First-principles data

compound	space group	functional	directionally averaged hole effective mass (harmonic mean) [m0]
InGaS3	#8	GGA-PBE	0.905